First-principles data

Si3C2Ge (I-4m2), +1.6% uniaxial strain along [110] | vdW-DF | electronic density of states near the Fermi level (within about 0.2 eV): 0.198 states/eV per atom
Li4Rh2ZnPb (#160) | PBEsol | electronic density of states near the Fermi level (within about 0.2 eV): 0.316 states/eV per atom